Computed values

* gaseous LaCl3(OH2), name: aquatrichlorolanthanum: binary-encounter-Bethe (BEB) theory on Hartree-Fock orbitals with an ωB97M-V threshold (remark: not checked against measurements; Hartree-Fock's electronic state may differ from DFT's) total electron ionization (EI) cross-section maximum 16.6 Å², electron ionization (EI) cross-section peak energy 71 eV
* C2H4 adsorbed on the Mo(110)(2×1)-O surface with O in threefold hollows at 1/2 ML, associative (non-dissociative) adsorption at 0.89 nm⁻²: rev-vdW-DF2 (remark: a bond of the surface opens) shortest adsorbate–surface C–Mo distance 2.21 Å
* gaseous CHF2Br, name: bromodifluoromethane: ωB97M-V//ωB97X-D3(BJ) Br 4p character of the vertically ionized orbital 96 %, r_rms (ionized orbital, vertical ionization) 1.3 Å
* low-density a-InGaZnO4 (ρ = 5.53 g/cm³), Ga atom (neighbours O at 1.79, 1.83, 1.89 and 1.95 Å; nearest metal Zn at 2.82 Å; 3.06 Å from the defect) at an O vacancy (charge +2; the missing O was bonded to 1 In and 2 Ga; nearest metals In at 2.3 Å, Ga at 2.5 Å, Zn at 2.9 Å, Ga at 3.1 Å and Ga at 3.5 Å): LAK ΔSCF on r2SCAN geometries (remark: not checked against measurements; a learned potential made the glass; without the cell's charged background, about 0.2 eV higher per unit of positive charge) ΔBE(Ga 2p) relative to the Ga mean in the defect-free film 0.50 eV
* a-HfO2 with a surface OH coverage of 6.7 per nm², trimethylindium adsorbed, 1.19 nm² periodic slab, gas held at 10 Pa: transition-state theory on ωB97M-V//r2SCAN+rVV10 (remark: not checked against measurements; one patch of a glass that a learned potential made) log10 θeq of the intact molecule at 250 °C, neglecting reactions -2.9
* amorphous phase of In-Ga-Zn-O with 5:1:6 cation stoichiometry, O atom (neighbours Ga at 1.91 Å (which has 3 O), Zn at 1.96 Å (4 O), Zn at 2.02 Å (4 O), Zn at 2.05 Å (4 O); 2.48 Å from the defect) at an O vacancy (charge 0; the missing O was bonded to 1 In, 1 Ga and 2 Zn; nearest metals Ga at 1.5 Å, In at 2.0 Å, Zn at 2.1 Å, Zn at 2.8 Å and Zn at 2.9 Å), spectral broadening 1 eV, measured ZnO peak used as the energy calibration standard: r2SCAN with half a core hole (remark: not checked against measurements; a learned potential made the glass) O K-edge absorption cross section at the 1st of 2 peaks 1.35 Mb, O K-edge absorption cross section at the 2nd of 2 peaks 0.47 Mb
* Cl-terminated Si(001)-(2×1) under −1.5% in-plane strain, reaction GeH4(g) + Cl* → H* + GeH3Cl(g) (exchange with a surface group; the two bonds swap partners) at a surface Si atom, A = 2.29 nm² per surface cell: RPBE//r2SCAN+rVV10 (remark: not checked against measurements; includes a rearrangement after desorption) energetic span of the reaction path, desorption included (largest rise from any state to a later one) 2.25 eV
* non-crystalline Ga-Zn oxide of metal composition Ga:Zn = 2:1, O atom (bonded to 3 Ga at 1.87 to 1.93 Å) (the higher in coupling of 2 such), melt-quench model no. 1, without defects: LAK on r2SCAN geometries (remark: such values missed their lab check; a learned potential made the glass) ¹⁷O C_Q 5.21 MHz
* Hf1 O4 Zr1 (space group No. 65), Y replacing Hf: HSE (remark: a lower state may be missing; a charge may not be stable; the carriers may be the host's own; the host's gap may be too narrow; not checked against measurements) E(1+/0) - E_VBM 0.31 eV, donor ionization energy (1+/0) 5.01 eV
* gaseous MoHF2⁻, quintet, anion of: difluorohydridomolybdenum: r2SCAN-D4//ωB97X-D3(BJ) triplet energy relative to the quintet (without ZPE) 0.48 eV
* gas-phase ion-pair formation e⁻ + SiMe2(SMe) → SiMe2⁺ + SMe⁻ + e⁻: r2SCAN-D4//ωB97X-D3(BJ) (remark: not checked against measurements) reaction threshold energy from thermochemistry at 0 K 8.71 eV
* CH3C* on Si/Ti-terminated Ti5Si3(0001): rev-vdW-DF2 (remark: this method missed its lab check; the program warned about an electronic state) formation energy referenced to gas-phase CH4 and H2 0.68 eV